Computed values

With PBEsol, we obtain for a freestanding 0.68 nm (111) film of Pt (Fm-3m, cubic) (slab of 3 atomic layers, ordered Cl adlayer (7.5 atoms/nm²) on the top surface, 300 K, transport along [1-21]) (remark: not checked against measurements; the adsorbed atoms are so close that they probably repel and overlap) a ballistic conductance per unit width at E − EF = -0.2 eV of 13.9 G₀/nm, a ballistic conductance per unit width at E − EF = -0.1 eV of 14.3 G₀/nm, a ballistic conductance per unit width at E − EF = +0.1 eV of 12.7 G₀/nm and a ballistic conductance per unit width at E − EF = +0.2 eV of 11.4 G₀/nm.

Calculations on a free-standing 1.12 nm thick (101) film of CuAl2 (I4/mcm) (18 atomic layers, both faces Al-terminated and cut 0.34 Å above the next Cu layer, with 4.3 N atoms/nm² adsorbed in an ordered layer on the top face, 300 K, current along [010]) with RPBE on rescaled r2SCAN geometries (remark: not checked against measurements; partly reconstructed from the ideal cut) yield a ballistic-limit G/W of 6.83 G₀/nm, a ballistic conductance normalised to cross-sectional area of 0.462 ×10¹⁵ S/m², a specific ballistic conductance (G/A) divided by its bulk value of 0.490 and an electrical conductivity normalized to the bulk value for the same constant relaxation time of 0.247.